Computed values

Within r²SCAN, a Re atom occupying an Al lattice site in Al₈As₇Sb (space group F-43m) (an ordered alloy, on the 16e site with 3 As + 1 Sb neighbours at a mean 2.49 Å) is found to have a Bader charge on Re for defect charge state q = +2 of 0.44 e and a Bader charge on Re for defect charge state q = 0 of 0.30 e.